Computed values

With rMS-RPBEl, we obtain for NiAg5In4 intermetallic in C2/m, #12 (+2.4% biaxial strain in the (001) plane, other dimensions held) a mean density of states in a window of roughly ±0.2 eV centred on EF of 0.445 states/eV per atom.